{"formula": "reaction Al(EtCp)(CH3)2* → Al(CH3)2* + (EtCp)* on Al-terminated RuAl(100)", "xc": "optB88-vdW//rev-vdW-DF2", "remark": "the same calculation in rev-vdW-DF2 missed its lab check", "intrinsic activation energy of the surface step, from the adsorbed reactant [eV]": 0.42, "energy of the activated complex relative to the reactant in the gas phase [eV]": -1.41}
{"formula": "bare Ag(111)", "case": "ordered monolayer of the thiol C12H26S (R-SH → RS* + ½ H2, R = dodecyl), 4.63 molecules per nm², 1 per cell", "xc": "BEEF-vdW on rev-vdW-DF2 geometries", "remark": "not checked against measurements", "work function of the bare surface [eV]": 4.65}
{"formula": "CH3CNHCH3 adsorbate on Ni-terminated δ-Ni2Si(100) (lattice axes b < a < c)", "xc": "rev-vdW-DF2", "adsorbate net charge from Bader charge analysis [e]": 0.11, "change in work function due to adsorption of one adsorbate per 1.05 nm² [eV]": -1.30, "highest harmonic wavenumber of the adsorbate [cm⁻¹]": 3347}
{"formula": "gas-phase dissociation RhMeF → RhMe + F", "xc": "PBE0-D3(BJ)//ωB97X-D3(BJ)", "remark": "not checked against measurements; a ground state's spin is unsure", "D_0 [eV]": 3.72}